DFT results

Pt₂In in P6₃/mmc, No. 194, at p = 10 GPa
functional: HSE06 hybrid DFT
theoretical E_gap: 0.00 eV

MgCdPt₃Si in R3m, No. 160
functional: HSE06 hybrid DFT
atomic volume: 16.3 Å³/atom

Hf₃ZrC₂Te₂ in P3m1, No. 156
functional: r2SCAN meta-GGA
atomic volume: 17.7 Å³/atom

D022 titanium trialuminide
functional: r2SCAN+SOC
density of states within about 0.2 eV of the Fermi energy: 0.410 states/eV per atom

Ti2Fe2Ir2SnAl in P-4m2, -3% uniaxial strain along [110]
functional: DFT (PBEsol)
net spin moment: 0.12 μB per atom

Ca3Ga3Si2SbO14 in P321
functional: SevenNet-l3i5 (machine-learned potential)
bulk modulus B: 101 GPa

TlCu₃Se₂ in C2/m, No. 12, +1.5% (001) biaxial strain
functional: r2SCAN meta-GGA
strain energy: 1.752 meV/atom
average in-plane normal stress (+ tensile, − compressive): 0.924 GPa

CaLa₂HfO₆ in P6̄m2, No. 187
functional: B3PW91
theoretical lowest direct band-gap energy E_dir: 2.171 eV
median of the optical transition energies: 10.37 eV